- zinc-blende indium monophosphide, In<sub>P</sub> center, charge +4, atom: In with 3 P at 2.87 to 2.88 Å and 6 In at 3.07 to 3.57 Å, part of the defect: DFT (r2SCAN) Bader charge of In (ground state) 0.37 e, change in the Bader charge of In (from the perfect crystal) -0.45 e